Formula  Symmetry  Functional  Magnetic moment per atom [μB per atom]
monoclinic NiWO₄ (nickel tungstate)  P2/c, #13  mBEEF  0.33